Simulation summary

Sc5RhAu4 (No. 123) by PBEsol => atomic volume 18 Å³ per atom
ScGaAl2O6 (No. 164) by PBEsol => hole conductivity effective mass (directional harmonic mean) 0.864 mₑ, modulus of rigidity (Hill average) 103.2 GPa, E_Hill 266.0 GPa, stiffness matrix element C11 339.0 GPa, stiffness matrix element C12 173.8 GPa